First-principles data

Crystal & Case & Functional & Remark & Hf 4f7/2 core-electron binding energy (CEBE) from the adsorbate-free substrate's vacuum level on a scale anchored to one measured line [eV] \\
\hline
fluorinated monoclinic HfO$_{2}$(-111) surface (18.3 F/nm²) & surface Hf atom (bonded to 3 O and 4 F, and to O of the adsorbate; 2.1 Å below the adsorbate-free surface's top heavy atom) beside intact adsorbed MeOH, coverage 0.76 per nm² & PBEsol ΔSCF on r2SCAN+rVV10 geometries & its lab check passed, but had no case like this; the surface is metastable, as it has a lower form; its calibration, in a metal, may not carry over; a bond of the surface opens; less sure for a transition metal in a compound & 24.26 \\